{"compound": "CsAuF6", "space_group": "R-3", "system": "holes", "method": "HSE06+SOC", "remark": "The holes are so heavy that they may hop rather than move in bands, which the calculation assumes", "Seebeck coefficient at 900 K (doping 1e+18 per cm³) [μV/K]": 832, "Seebeck coefficient at 900 K (doping 1e+19 per cm³) [μV/K]": 634, "Seebeck coefficient at 900 K (doping 1e+20 per cm³) [μV/K]": 435, "Seebeck coefficient at 900 K (doping 1e+21 per cm³) [μV/K]": 234}
{"compound": "wurtzite-derived Mg2PN3", "system": "valence-band holes", "method": "r2SCAN+SOC", "Seebeck coefficient at 900 K (doping 1e+18 per cm³) [μV/K]": 760, "Seebeck coefficient at 900 K (doping 1e+19 per cm³) [μV/K]": 562, "Seebeck coefficient at 900 K (doping 1e+20 per cm³) [μV/K]": 366, "Seebeck coefficient at 900 K (doping 1e+21 per cm³) [μV/K]": 184}
{"compound": "Ag2ZnAlF7", "space_group": "Imma", "system": "electrons", "method": "HSE06+SOC", "Seebeck coefficient at 900 K (doping 1e+18 per cm³) [μV/K]": -558, "Seebeck coefficient at 900 K (doping 1e+19 per cm³) [μV/K]": -361, "Seebeck coefficient at 900 K (doping 1e+20 per cm³) [μV/K]": -175}
{"compound": "MgGeO3 ilmenite", "system": "valence-band holes", "method": "r2SCAN+SOC", "Seebeck coefficient at 900 K (doping 1e+18 per cm³) [μV/K]": 912, "Seebeck coefficient at 900 K (doping 1e+19 per cm³) [μV/K]": 714, "Seebeck coefficient at 900 K (doping 1e+20 per cm³) [μV/K]": 516, "Seebeck coefficient at 900 K (doping 1e+21 per cm³) [μV/K]": 319}
{"compound": "Ba2P7Br", "space_group": "P21/m", "system": "valence-band holes", "method": "r2SCAN+SOC", "Seebeck coefficient at 900 K (doping 1e+18 per cm³) [μV/K]": 689, "Seebeck coefficient at 900 K (doping 1e+19 per cm³) [μV/K]": 491, "Seebeck coefficient at 900 K (doping 1e+20 per cm³) [μV/K]": 294, "Seebeck coefficient at 900 K (doping 1e+21 per cm³) [μV/K]": 105}
{"compound": "pyrite-type MgSe2", "space_group": "Pa-3", "system": "valence-band holes", "method": "r2SCAN+SOC", "Seebeck coefficient at 900 K (doping 1e+18 per cm³) [μV/K]": 747, "Seebeck coefficient at 900 K (doping 1e+19 per cm³) [μV/K]": 548, "Seebeck coefficient at 900 K (doping 1e+20 per cm³) [μV/K]": 350, "Seebeck coefficient at 900 K (doping 1e+21 per cm³) [μV/K]": 156}
{"compound": "SmSF", "space_group": "P4/nmm", "system": "valence-band holes", "method": "HSE06", "Seebeck coefficient at 900 K (doping 1e+18 per cm³) [μV/K]": 707, "Seebeck coefficient at 900 K (doping 1e+19 per cm³) [μV/K]": 509, "Seebeck coefficient at 900 K (doping 1e+20 per cm³) [μV/K]": 313, "Seebeck coefficient at 900 K (doping 1e+21 per cm³) [μV/K]": 140}
{"compound": "BeCN2", "space_group": "I-4m2", "system": "electrons", "method": "r2SCAN+SOC", "Seebeck coefficient at 900 K (doping 1e+18 per cm³) [μV/K]": -725, "Seebeck coefficient at 900 K (doping 1e+19 per cm³) [μV/K]": -527, "Seebeck coefficient at 900 K (doping 1e+20 per cm³) [μV/K]": -333, "Seebeck coefficient at 900 K (doping 1e+21 per cm³) [μV/K]": -168}
{"compound": "CaZnTi2O6", "space_group": "C2/c", "system": "electrons", "method": "HSE06+SOC", "Seebeck coefficient at 900 K (doping 1e+18 per cm³) [μV/K]": -801, "Seebeck coefficient at 900 K (doping 1e+19 per cm³) [μV/K]": -603, "Seebeck coefficient at 900 K (doping 1e+20 per cm³) [μV/K]": -404, "Seebeck coefficient at 900 K (doping 1e+21 per cm³) [μV/K]": -202}
{"compound": "bismuth fluoride (BiF5)", "space_group": "I4/m", "system": "conduction electrons", "method": "HSE06+SOC", "Seebeck coefficient at 900 K (doping 1e+18 per cm³) [μV/K]": -633, "Seebeck coefficient at 900 K (doping 1e+19 per cm³) [μV/K]": -436, "Seebeck coefficient at 900 K (doping 1e+20 per cm³) [μV/K]": -244, "Seebeck coefficient at 900 K (doping 1e+21 per cm³) [μV/K]": -93}
{"compound": "barium lanthanum palladium oxide (BaLa2PdO5)", "space_group": "P4/mbm", "system": "conduction electrons", "method": "HSE06+SOC", "Seebeck coefficient at 900 K (doping 1e+18 per cm³) [μV/K]": -832, "Seebeck coefficient at 900 K (doping 1e+19 per cm³) [μV/K]": -633, "Seebeck coefficient at 900 K (doping 1e+20 per cm³) [μV/K]": -434, "Seebeck coefficient at 900 K (doping 1e+21 per cm³) [μV/K]": -233}
{"compound": "zirconium titanium palladium antimonide (Zr2TiPd4Sb4)", "space_group": "I-42m", "system": "conduction electrons", "method": "HSE06+SOC", "Seebeck coefficient at 900 K (doping 1e+18 per cm³) [μV/K]": -203, "Seebeck coefficient at 900 K (doping 1e+19 per cm³) [μV/K]": -489, "Seebeck coefficient at 900 K (doping 1e+20 per cm³) [μV/K]": -323, "Seebeck coefficient at 900 K (doping 1e+21 per cm³) [μV/K]": -153}
{"compound": "scandium indium selenide (ScInSe2)", "space_group": "R-3m", "system": "conduction electrons", "method": "r2SCAN+SOC", "remark": "The undoped crystal's own electrons and holes change the coefficient by 10 μV/K or more up to 10¹⁸ per cm³ at 300 K, up to 10²⁰ at 600 K and up to 10²⁰ at 900 K, and the second set's often at heavier doping and lower temperature too. Those values, of which some even have their sign reversed, hang on the gap, and on giving electrons and holes the same relaxation time. r2SCAN usually makes a gap too narrow. HSE06 gives these bands a gap of 0.44 eV", "Seebeck coefficient at 900 K (doping 1e+18 per cm³) [μV/K]": 82, "Seebeck coefficient at 900 K (doping 1e+19 per cm³) [μV/K]": 48, "Seebeck coefficient at 900 K (doping 1e+20 per cm³) [μV/K]": -245, "Seebeck coefficient at 900 K (doping 1e+21 per cm³) [μV/K]": -206}
{"compound": "Pd-Ga compound Pd3Ga7", "space_group": "Im-3m", "system": "valence-band holes", "method": "HSE06+SOC", "Seebeck coefficient at 900 K (doping 1e+18 per cm³) [μV/K]": 4, "Seebeck coefficient at 900 K (doping 1e+19 per cm³) [μV/K]": 4, "Seebeck coefficient at 900 K (doping 1e+20 per cm³) [μV/K]": 4, "Seebeck coefficient at 900 K (doping 1e+21 per cm³) [μV/K]": 3}
{"compound": "silver copper sulfide (AgCuS)", "space_group": "Cmcm", "system": "conduction electrons", "method": "HSE06+SOC", "Seebeck coefficient at 900 K (doping 1e+18 per cm³) [μV/K]": -656, "Seebeck coefficient at 900 K (doping 1e+19 per cm³) [μV/K]": -482, "Seebeck coefficient at 900 K (doping 1e+20 per cm³) [μV/K]": -294, "Seebeck coefficient at 900 K (doping 1e+21 per cm³) [μV/K]": -124}
{"compound": "La3Ge3Cl2", "space_group": "C2/m", "system": "valence-band holes", "method": "r2SCAN+SOC", "remark": "The undoped crystal's own electrons and holes change the coefficient by 10 μV/K or more up to 10²¹ per cm³ at 300 K, up to 10²¹ at 600 K and up to 10²¹ at 900 K, and the second set's often at heavier doping and lower temperature too. Those values, of which some even have their sign reversed, hang on the overlap, and on giving electrons and holes the same relaxation time. r2SCAN can close a real gap. HSE06 gives these bands no gap", "Seebeck coefficient at 900 K (doping 1e+18 per cm³) [μV/K]": -32, "Seebeck coefficient at 900 K (doping 1e+19 per cm³) [μV/K]": -32, "Seebeck coefficient at 900 K (doping 1e+20 per cm³) [μV/K]": -33, "Seebeck coefficient at 900 K (doping 1e+21 per cm³) [μV/K]": -41}
{"compound": "potassium scandium sulfide (KScS2)", "space_group": "R-3m", "system": "conduction electrons", "method": "r2SCAN+SOC", "Seebeck coefficient at 900 K (doping 1e+18 per cm³) [μV/K]": -730, "Seebeck coefficient at 900 K (doping 1e+19 per cm³) [μV/K]": -532, "Seebeck coefficient at 900 K (doping 1e+20 per cm³) [μV/K]": -336, "Seebeck coefficient at 900 K (doping 1e+21 per cm³) [μV/K]": -156}
{"compound": "magnesium hafnium oxide (Mg2HfO4)", "space_group": "C2/m", "system": "conduction electrons", "method": "r2SCAN+SOC", "Seebeck coefficient at 900 K (doping 1e+18 per cm³) [μV/K]": -576, "Seebeck coefficient at 900 K (doping 1e+19 per cm³) [μV/K]": -379, "Seebeck coefficient at 900 K (doping 1e+20 per cm³) [μV/K]": -194, "Seebeck coefficient at 900 K (doping 1e+21 per cm³) [μV/K]": -73}
{"compound": "SrCaMgP2", "space_group": "Cmc21", "system": "electrons", "method": "r2SCAN+SOC", "Seebeck coefficient at 900 K (doping 1e+18 per cm³) [μV/K]": -554, "Seebeck coefficient at 900 K (doping 1e+19 per cm³) [μV/K]": -358, "Seebeck coefficient at 900 K (doping 1e+20 per cm³) [μV/K]": -178, "Seebeck coefficient at 900 K (doping 1e+21 per cm³) [μV/K]": -78}
{"compound": "Mo2Sb2O11", "space_group": "R-3m", "system": "holes", "method": "HSE06+SOC", "Seebeck coefficient at 900 K (doping 1e+18 per cm³) [μV/K]": 846, "Seebeck coefficient at 900 K (doping 1e+19 per cm³) [μV/K]": 648, "Seebeck coefficient at 900 K (doping 1e+20 per cm³) [μV/K]": 450, "Seebeck coefficient at 900 K (doping 1e+21 per cm³) [μV/K]": 251}
{"compound": "CuAlHfS4", "space_group": "Imma", "system": "electrons", "method": "r2SCAN+SOC", "remark": "The undoped crystal's own electrons and holes change the coefficient by 10 μV/K or more up to 10¹⁸ per cm³ at 600 K and up to 10¹⁹ at 900 K, and the second set's often at heavier doping and lower temperature too. Those values hang on the gap, and on giving electrons and holes the same relaxation time. r2SCAN usually makes a gap too narrow. HSE06 gives these bands a gap of 1.08 eV", "Seebeck coefficient at 900 K (doping 1e+18 per cm³) [μV/K]": -95, "Seebeck coefficient at 900 K (doping 1e+19 per cm³) [μV/K]": -192, "Seebeck coefficient at 900 K (doping 1e+20 per cm³) [μV/K]": -152}
{"compound": "γ-In2Se3", "space_group": "P61", "system": "holes", "method": "r2SCAN+SOC", "Seebeck coefficient at 900 K (doping 1e+18 per cm³) [μV/K]": 717, "Seebeck coefficient at 900 K (doping 1e+19 per cm³) [μV/K]": 520, "Seebeck coefficient at 900 K (doping 1e+20 per cm³) [μV/K]": 324, "Seebeck coefficient at 900 K (doping 1e+21 per cm³) [μV/K]": 138}
{"compound": "potassium copper arsenide (K2CuAs)", "space_group": "Cmcm", "system": "valence-band holes", "method": "r2SCAN+SOC", "remark": "The undoped crystal's own electrons and holes change the coefficient by 10 μV/K or more up to 10¹⁸ per cm³ at 900 K, and the second set's often at heavier doping and lower temperature too. Those values hang on the gap, and on giving electrons and holes the same relaxation time. r2SCAN usually makes a gap too narrow. HSE06 gives these bands a gap of 1.87 eV", "Seebeck coefficient at 900 K (doping 1e+18 per cm³) [μV/K]": 772, "Seebeck coefficient at 900 K (doping 1e+19 per cm³) [μV/K]": 604, "Seebeck coefficient at 900 K (doping 1e+20 per cm³) [μV/K]": 406, "Seebeck coefficient at 900 K (doping 1e+21 per cm³) [μV/K]": 213}
{"compound": "anti-Ruddlesden–Popper Ba4As2O", "space_group": "I4/mmm", "system": "valence-band holes", "method": "HSE06+SOC", "Seebeck coefficient at 900 K (doping 1e+18 per cm³) [μV/K]": 625, "Seebeck coefficient at 900 K (doping 1e+19 per cm³) [μV/K]": 435, "Seebeck coefficient at 900 K (doping 1e+20 per cm³) [μV/K]": 256, "Seebeck coefficient at 900 K (doping 1e+21 per cm³) [μV/K]": 138}
{"compound": "Sr2PN3", "space_group": "Cmce", "system": "conduction electrons", "method": "r2SCAN+SOC", "Seebeck coefficient at 900 K (doping 1e+18 per cm³) [μV/K]": -643, "Seebeck coefficient at 900 K (doping 1e+19 per cm³) [μV/K]": -446, "Seebeck coefficient at 900 K (doping 1e+20 per cm³) [μV/K]": -258, "Seebeck coefficient at 900 K (doping 1e+21 per cm³) [μV/K]": -105}
{"compound": "TeSe2", "space_group": "R-3m", "system": "conduction electrons", "method": "r2SCAN+SOC", "remark": "The undoped crystal's own electrons and holes change the coefficient by 10 μV/K or more up to 10¹⁸ per cm³ at 300 K, up to 10¹⁹ at 600 K and up to 10¹⁹ at 900 K, and the second set's often at heavier doping and lower temperature too. Those values hang on the gap, and on giving electrons and holes the same relaxation time. r2SCAN usually makes a gap too narrow. HSE06 gives these bands a gap of 0.21 eV", "Seebeck coefficient at 900 K (doping 1e+18 per cm³) [μV/K]": -22, "Seebeck coefficient at 900 K (doping 1e+19 per cm³) [μV/K]": -54, "Seebeck coefficient at 900 K (doping 1e+20 per cm³) [μV/K]": -117}
{"compound": "scandium titanium oxide (Sc2TiO5)", "space_group": "Cmc21", "system": "valence-band holes", "method": "HSE06+SOC", "Seebeck coefficient at 900 K (doping 1e+18 per cm³) [μV/K]": 797, "Seebeck coefficient at 900 K (doping 1e+19 per cm³) [μV/K]": 599, "Seebeck coefficient at 900 K (doping 1e+20 per cm³) [μV/K]": 402, "Seebeck coefficient at 900 K (doping 1e+21 per cm³) [μV/K]": 216}
{"compound": "copper magnesium aluminum selenide (CuMg2AlSe4)", "space_group": "I-42m", "system": "valence-band holes", "method": "HSE06+SOC", "Seebeck coefficient at 900 K (doping 1e+18 per cm³) [μV/K]": 797, "Seebeck coefficient at 900 K (doping 1e+19 per cm³) [μV/K]": 599, "Seebeck coefficient at 900 K (doping 1e+20 per cm³) [μV/K]": 402, "Seebeck coefficient at 900 K (doping 1e+21 per cm³) [μV/K]": 218}
{"compound": "MgSb2Se4", "space_group": "C2/m", "system": "holes", "method": "HSE06+SOC", "Seebeck coefficient at 900 K (doping 1e+18 per cm³) [μV/K]": 628, "Seebeck coefficient at 900 K (doping 1e+19 per cm³) [μV/K]": 434, "Seebeck coefficient at 900 K (doping 1e+20 per cm³) [μV/K]": 245, "Seebeck coefficient at 900 K (doping 1e+21 per cm³) [μV/K]": 110}
{"compound": "titanium tin oxide (TiSnO4)", "space_group": "Cm", "system": "conduction electrons", "method": "r2SCAN+SOC", "Seebeck coefficient at 900 K (doping 1e+18 per cm³) [μV/K]": -702, "Seebeck coefficient at 900 K (doping 1e+19 per cm³) [μV/K]": -504, "Seebeck coefficient at 900 K (doping 1e+20 per cm³) [μV/K]": -309, "Seebeck coefficient at 900 K (doping 1e+21 per cm³) [μV/K]": -133}
{"compound": "Na3BiO4", "space_group": "P2/c", "system": "electrons", "method": "HSE06+SOC", "Seebeck coefficient at 900 K (doping 1e+18 per cm³) [μV/K]": -530, "Seebeck coefficient at 900 K (doping 1e+19 per cm³) [μV/K]": -334, "Seebeck coefficient at 900 K (doping 1e+20 per cm³) [μV/K]": -154}
{"compound": "BaSb2B2O7", "space_group": "R32", "system": "valence-band holes", "method": "HSE06+SOC", "Seebeck coefficient at 900 K (doping 1e+18 per cm³) [μV/K]": 668, "Seebeck coefficient at 900 K (doping 1e+19 per cm³) [μV/K]": 470, "Seebeck coefficient at 900 K (doping 1e+20 per cm³) [μV/K]": 275, "Seebeck coefficient at 900 K (doping 1e+21 per cm³) [μV/K]": 103}